Calculated properties

According to r²SCAN+rVV10, Ba6Bi3O (space group No. 36) has a net spin moment of 0.08 μB/atom.

According to DFT-r2SCAN, Ra2GdTaO6 (space group No. 225) has a net spin moment of 0.70 μB/atom.

At the r²SCAN+rVV10 level, Rb2MnSe2S (space group No. 2) shows a net spin moment of 0.00 μB/atom.

According to DFT-r2SCAN, Y3C2 (space group No. 167) has a net spin moment of 0.16 μB/atom.

At the DFT-r2SCAN level, Ba2NiPt4Sn3 (space group No. 115) shows a net spin moment of 0.11 μB/atom.

At the r²SCAN+rVV10 level, PdVSe5 (space group Cmcm) shows a net spin moment of 0.00 μB/atom.

According to DFT-r2SCAN, Fe5Pd2Pt5 (space group C2/m) has a net spin moment of 1.53 μB/atom.

At the r²SCAN+U level, MgFeIrO6 (space group P-31c) shows a net spin moment of 0.34 μB/atom.

According to DFT-r2SCAN, MnPd6Pt (space group No. 225) has a net spin moment of 0.84 μB/atom.

At the DFT-r2SCAN level, Ca2FePt3Si4 (space group No. 115) shows a net spin moment of 0.00 μB/atom.

According to r²SCAN+rVV10, C20H20MnN2O8 (space group No. 2) has a net spin moment of 0.10 μB/atom.

At the DFT-r2SCAN level, Cr2CAs (space group No. 194) shows a net spin moment of 0.00 μB/atom.

According to DFT-r2SCAN, TaVAl (space group No. 74) has a net spin moment of 0.00 μB/atom.

At the r²SCAN+U level, Mg2MnWO6 (space group No. 14) shows a net spin moment of 0.00 μB/atom.

At the r²SCAN+rVV10 level, Eu2CuAuBi2 (space group No. 156) shows a net spin moment of 2.33 μB/atom.

At the DFT-r2SCAN level, Yb3InC (space group No. 221) shows a net spin moment of 0.43 μB/atom.